We ran GGA-PBEsol on the neutral H interstitial in Y3Au2 (P4/mbm, no. 127) (simulation box of 30 atoms) and found that its largest shift of a host atom is 0.173 Å.